According to r2SCAN shifted to the HSE06 gap, Ba2CaWN4 (Pmmn) has a n_a(589 nm) of 2.41, a n (E ∥ b, λ = 589 nm) of 2.44 and a refractive index along the c axis at 589 nm of 2.43.

According to r2SCAN, K2HoWO4(PO4) (Ibca) has a mean Bader charge on potassium atoms of 0.89 e, a mean Bader charge on holmium atoms of 2.29 e, a mean Bader charge on tungsten atoms of 2.92 e, a mean Bader charge on phosphorus atoms of 3.87 e and a mean Bader charge on oxygen atoms of -1.36 e.

At the r2SCAN level, LiYb4AuO8 (Cmmm) shows a cell volume per atom of 12 Å3/atom.

At the r2SCAN level, Sc3Pd3Al2 (P63/mcm) shows a shortest Sc–Pd bond length of 2.66 Å and a closest Al–Al contact distance of 2.68 Å.